{"formula": "RbOCN", "sg": "P4/mmm", "xc": "r²SCAN", "calculated bandgap energy [eV]": 4.6}
{"formula": "Al1 Li1 Mg2 O4", "sg": "Cmmm, no. 65", "xc": "r²SCAN", "ρ_calc [g/cm³]": 3.50, "E_hull (compound itself excluded from the hull) [meV atom⁻¹]": 11, "E_coh [eV atom⁻¹]": 5.45}
{"formula": "Th2TcN3", "sg": "Immm", "xc": "r²SCAN", "remark": "the magnetic order is undecided", "site magnetic moment (max.) [μ_B]": 0.23, "magnetisation μ0M [T]": 0.00, "abs((N_↑ − N_↓)/(N_↑ + N_↓)) at EF [%]": 0.0, "FM stabilisation energy against the most favourable competing order [meV per magnetic atom]": -4}
{"formula": "Ga7 Li5 Pd4 Zn2", "sg": "P-3m1, no. 164", "xc": "r²SCAN", "net magnetic moment μ [μ_B/atom]": 0.0}
{"formula": "B1 Hg1 O2", "sg": "C2, no. 5", "xc": "HSE06", "calculated direct band gap [eV]": 4.50}
{"formula": "H1 Rh1 Ta3", "sg": "P42/mmc, no. 131", "xc": "r2SCAN+rVV10", "volume per atom [A^3/atom]": 14}
{"formula": "hexagonal HoInO3", "xc": "r²SCAN", "formation energy per atom [eV atom⁻¹]": -2.9}
{"formula": "Ho1 Pb1 Pd2", "sg": "P63/mmc, no. 194", "xc": "r²SCAN", "formation energy per atom [eV atom⁻¹]": -0.7}